Computed values

FeCo4Pt in F-43m | TM | magnetic moment per atom: 1.7 μB/atom
CaNi3CuB in P6/mmm | SevenNet-0 (machine-learned potential) (remark: without LO-TO splitting) | top zone-centre optical mode: 628 cm⁻¹
SrMgSi4 in P6/mmm | r²SCAN | formation enthalpy: -0.1 eV atom⁻¹
CaCoF5 in C2/m | CAM-B3LYP | magnetic moment per atom: 0.0 μB/atom